First-principles data

Within DFT-HSE06, InGaPAs (P-4m2) is found to have a computed band gap Eg of 1.0 eV. C11b HfPd2 ((001) biaxial strain, ε = +0.8%) was studied in PET-OMAD-S (machine-learned potential), where its frequency of the lowest Γ-point optical mode (negative values denote imaginary frequencies) equals 127.1 cm⁻¹. Within vdW-DF-cx, ordered TiCl1.5I1.5 (Pm) is found to have a volume per atom of 30 Å^3/atom. ZrSnSe4 (I-4) ((110) biaxial strain, ε = +4.5%) was studied in DFT-PBE, where its computed minimum direct band gap equals 0.748 eV. MoPt2-type VNi2 (uniaxial ε_[100] = +2%, ε⊥ = 0) was studied in DFT-r2SCAN, where its average distance from each atom to its closest neighbor equals 2.502 Å, its minimum distance from Ni to its nearest neighbors equals 2.502 Å and its maximum distance from Ni to its first-shell neighbors equals 2.553 Å. Within DFT (LDA), In3GaSe3S (P3m1) is found to have a harmonic mean of the directional hole effective masses of 0.135 m₀. Li2NbAsO6 (R3) was studied in HSE06@PBE, where its computed minimum direct band gap equals 4.931 eV. Sr4TiCr6O16 (I-43m) was studied in PBE+U, where its largest atomic spin magnetic moment equals 2.780 μB.